Computed values

r2SCAN+rVV10 gives PtMoHfS6 (P3m1, no. 156) a density of states N(E) averaged over approximately EF ± 0.2 eV of 0.167 states/eV per atom.

r2SCAN predicts that NbNiAg (P63/mmc) has a density of states N(E) averaged over approximately EF ± 0.2 eV of 0.866 states/eV per atom.

GAM gives Al6PdCa (P4/mmm, no. 123) (remark: doubtful: it relaxed to a cell whose proportions differ from the given one's by over 8%) a density of states N(E) averaged over approximately EF ± 0.2 eV of 0.310 states/eV per atom.

LDA predicts that Mo3V3Ge2Si (P-62m, no. 189) (on the lattice of Ti3Mo3Ge2Si) has a density of states N(E) averaged over approximately EF ± 0.2 eV of 0.615 states/eV per atom.

PBEsol gives indium antimonide (I41/amd, no. 141) a density of states N(E) averaged over approximately EF ± 0.2 eV of 0.514 states/eV per atom, a free-carrier plasma energy averaged over all directions of 9.204 eV, a basal-plane Drude plasma energy ħω_p of 9.228 eV, a bare c-axis plasma frequency ωp,c of 9.158 eV, a direction-averaged resistivity scaling figure of merit (ρ0λ) of 7.695 10⁻¹⁶ Ω m² and a basal-plane resistivity scaling figure of merit (ρ0λ) of 7.639 10⁻¹⁶ Ω m².

optB88-vdW predicts that Al2RuCa (P4/mmm, no. 123) (on the lattice of CaRuGa2) has a density of states N(E) averaged over approximately EF ± 0.2 eV of 0.380 states/eV per atom and an average Fermi velocity of 4.416 10⁵ m/s.

LDA gives InNi2AgSb (P3m1, no. 156) (on the lattice of CoNi2InSb) a density of states N(E) averaged over approximately EF ± 0.2 eV of 0.321 states/eV per atom.

r2SCAN+SOC gives Cu2AgRu3 (P4/mmm, no. 123) a density of states N(E) averaged over approximately EF ± 0.2 eV of 1.325 states/eV per atom.

WC gives GaAg2SrS4 (I-42m, no. 121) a density of states N(E) averaged over approximately EF ± 0.2 eV of 0.352 states/eV per atom.

rSCAN predicts that Cu2IrHf (P4/mmm, no. 123) (on the lattice of HfIrRh2) has a density of states N(E) averaged over approximately EF ± 0.2 eV of 0.693 states/eV per atom and an average Fermi velocity of 3.665 10⁵ m/s.

r2SCAN predicts that SnZnNiCo (F-43m, no. 216) has a density of states N(E) averaged over approximately EF ± 0.2 eV of 0.261 states/eV per atom, an average Fermi velocity of 8.238 10⁵ m/s, a degree of spin polarisation around EF of 10.39 % and a highest spin moment of any atom of 1.326 μB.

AM05 predicts that Mo4ZrHf (F-43m, no. 216) has a density of states N(E) averaged over approximately EF ± 0.2 eV of 0.536 states/eV per atom.

PBEsol predicts that Ir2YMg2 (I4/mmm, no. 139) (on the lattice of Mg2YFe2) has a density of states N(E) averaged over approximately EF ± 0.2 eV of 0.416 states/eV per atom.

r2SCAN+SOC predicts that AgSi (Immm, no. 71) has a density of states N(E) averaged over approximately EF ± 0.2 eV of 0.283 states/eV per atom and an average Fermi velocity of 6.940 10⁵ m/s.

HSE06 predicts that GaMnIr2 (P4/mmm, no. 123) (on the lattice of Ir2ZnGa) has a density of states N(E) averaged over approximately EF ± 0.2 eV of 0.229 states/eV per atom, a degree of spin polarisation around EF of 48.24 % and a highest spin moment of any atom of 4.160 μB.

AM05 gives CuAl3 (Pm-3m) (on the lattice of TiAl3) a density of states N(E) averaged over approximately EF ± 0.2 eV of 0.366 states/eV per atom and an average Fermi velocity of 12.10 10⁵ m/s.

HSE06 gives WC-type MoN (P-6m2) (+2.4% shear strain between [11-20] and [0001]) a density of states N(E) averaged over approximately EF ± 0.2 eV of 0.444 states/eV per atom, an average Fermi velocity of 7.570 10⁵ m/s, an E_strained − E_unstrained of 2.708 meV atom⁻¹ and a shear stress of 3.770 GPa.

r2SCAN+rVV10 predicts that AlRu2Nb (Fm-3m, no. 225) (+1.5% uniaxial strain along [111], other dimensions held) has a density of states N(E) averaged over approximately EF ± 0.2 eV of 0.043 states/eV per atom, an E_strained − E_unstrained of 3.873 meV atom⁻¹ and a longitudinal stress in uniaxial tension (+) or compression (−) of 6.076 GPa.

PBEsol predicts that RuTi3 (Immm, no. 71) (+2% biaxial strain in the (001) plane, other dimensions held) has a density of states N(E) averaged over approximately EF ± 0.2 eV of 1.132 states/eV per atom, an average Fermi velocity of 2.605 10⁵ m/s, an E_strained − E_unstrained of 13.50 meV atom⁻¹ and a ⟨σ∥⟩ (tension positive) of 6.742 GPa.

r2SCAN predicts that PdNiSi2 (Pmn21) (on the lattice of CoNiSi2) has a density of states N(E) averaged over approximately EF ± 0.2 eV of 0.252 states/eV per atom.

LDA predicts that Ge2Sn5Si (Cmm2, no. 35) has a density of states N(E) averaged over approximately EF ± 0.2 eV of 0.124 states/eV per atom.

PBEsol predicts that AuBa2Sb (P4/mmm, no. 123) has a density of states N(E) averaged over approximately EF ± 0.2 eV of 0.342 states/eV per atom, an average Fermi velocity of 5.003 10⁵ m/s and a structural energy difference relative to the Fm-3m form of 85.35 meV atom⁻¹.

LAK predicts that LaZn4Ba (F-43m, no. 216) has a density of states N(E) averaged over approximately EF ± 0.2 eV of 0.758 states/eV per atom.

PBEsol predicts that PtYAs (P-6m2, no. 187) has a density of states N(E) averaged over approximately EF ± 0.2 eV of 0.399 states/eV per atom, an average Fermi velocity of 5.431 10⁵ m/s, an isotropic shear modulus μ (Hill approximation) of 47.24 GPa, an E_VRH of 125.5 GPa, an elastic constant C11 of 238.9 GPa and an elastic constant C12 of 158.2 GPa.

rVV10 gives ZrTe2 (R-3m) (-1.2% uniaxial strain along [11-20]) a density of states N(E) averaged over approximately EF ± 0.2 eV of 0.311 states/eV per atom, an average Fermi velocity of 4.662 10⁵ m/s, an E_strained − E_unstrained of 0.797 meV atom⁻¹ and a longitudinal stress in uniaxial tension (+) or compression (−) of -0.649 GPa.

LDA predicts that Sc3MgO (Pm-3m, no. 221) (+3% shear strain between [110] and [001]) has a density of states N(E) averaged over approximately EF ± 0.2 eV of 0.609 states/eV per atom, an E_strained − E_unstrained of 3.758 meV atom⁻¹ and a shear stress of 2.334 GPa.

PBEsol gives CuCaAs (P63/mmc, no. 194) (remark: doubtful: the average over energy may be far from the value at the Fermi level itself, and can even change the other way) a density of states N(E) averaged over approximately EF ± 0.2 eV of 0.165 states/eV per atom.

PBEsol predicts that NiCo2Ru2 (P2/m, no. 10) (-3% biaxial strain in the (001) plane, other dimensions held) has a density of states N(E) averaged over approximately EF ± 0.2 eV of 1.191 states/eV per atom, a degree of spin polarisation around EF of -23.55 %, a highest spin moment of any atom of 1.690 μB, an E_strained − E_unstrained of 47.92 meV atom⁻¹ and a ⟨σ∥⟩ (tension positive) of -23.66 GPa.

HSE06 gives Rh3Ti2Mg (P4/mmm, no. 123) a density of states N(E) averaged over approximately EF ± 0.2 eV of 0.523 states/eV per atom.

r2SCAN predicts that InHgPTe (R3m, no. 160) has a density of states N(E) averaged over approximately EF ± 0.2 eV of 0.027 states/eV per atom.

HSE06 gives Pt5Ta (C2/m, no. 12) (-3% biaxial strain in the (001) plane) a density of states N(E) averaged over approximately EF ± 0.2 eV of 0.394 states/eV per atom, an E_strained − E_unstrained of 32.31 meV atom⁻¹ and a ⟨σ∥⟩ (tension positive) of -11.38 GPa.

PBEsol gives Heusler GaCo2Ti (+4.5% biaxial strain in the (001) plane) a density of states N(E) averaged over approximately EF ± 0.2 eV of 0.593 states/eV per atom, an average Fermi velocity of 2.450 10⁵ m/s, a degree of spin polarisation around EF of 18.46 %, a highest spin moment of any atom of 0.525 μB, an E_strained − E_unstrained of 36.50 meV atom⁻¹ and a ⟨σ∥⟩ (tension positive) of 11.13 GPa.